DFT results

trinickel aluminide (Ni3Al) (Pm-3m), ordered fcc (L1_2), tensile axis ∥ [111], σ_ij = 0 except for the axial component
functional: PBEsol
transverse strain along [1-10] at 1% tensile strain: -0.2 %
transverse strain along [1-10] at 2.5% tensile strain: -0.5 %
transverse strain along [1-10] at 5% tensile strain: -0.9 %
transverse strain along [1-10] at 7.5% tensile strain: -1.2 %
transverse strain along [1-10] at 10% tensile strain: -1.6 %

zirconium diboride (ZrB2) (P6/mmm), AlB2-type crystal, [0001] tensile test, cell otherwise free to relax
functional: r2SCAN
transverse strain ε_⊥ orthogonal to [2-1-10] and the load under an applied tensile strain of 30%: -3.3 %
transverse strain ε_⊥ orthogonal to [2-1-10] and the load under an applied tensile strain of 32.5%: -3.5 %
transverse strain ε_⊥ orthogonal to [2-1-10] and the load under an applied tensile strain of 35%: -3.6 %
transverse strain ε_⊥ orthogonal to [2-1-10] and the load under an applied tensile strain of 37.5%: -3.8 %

molybdenum (Mo) (Im-3m), ordered alloy with Fe substituting for 1 of 16 Mo atoms, charge-neutral Mo15Fe cell with Pm-3m symmetry, uniaxial tensile loading along [100], all other stress components relaxed to zero
functional: r2SCAN
transverse strain ε_⊥ orthogonal to [010] and the load under an applied tensile strain of 1%: -0.3 %
transverse strain ε_⊥ orthogonal to [010] and the load under an applied tensile strain of 2.5%: -0.6 %
transverse strain ε_⊥ orthogonal to [010] and the load under an applied tensile strain of 5%: -1.3 %
transverse strain ε_⊥ orthogonal to [010] and the load under an applied tensile strain of 7.5%: -1.9 %
transverse strain ε_⊥ orthogonal to [010] and the load under an applied tensile strain of 10%: -2.6 %
transverse strain ε_⊥ orthogonal to [010] and the load under an applied tensile strain of 11.2%: -3.0 %

cadmium selenide (CdSe) (F-43m), [100] tensile deformation with full transverse and shear relaxation
functional: r2SCAN
transverse strain along [010] at 15% tensile strain: -5.7 %
transverse strain along [010] at 17.5% tensile strain: -6.5 %
transverse strain along [010] at 20% tensile strain: -7.3 %
transverse strain along [010] at 22.5% tensile strain: -7.9 %
transverse strain along [010] at 25% tensile strain: -8.6 %